Calculated properties

Compound; Symmetry; System; Theory; Remark; Surface energy σ [J m⁻²]
Cu15CdZnB15S32(110) surface; No. 1; -; r2SCAN; -; 0.33
TlScO3(10-14) surface; No. 148; -; r2SCAN; -; 1.11
Sr16Bi8Sc7RhO48; P-1; (100) surface; r2SCAN; may be polar; 1.24
Ho2ScHfRe6Os2; P3m1; (10-13) surface; PBEsol; -; 2.73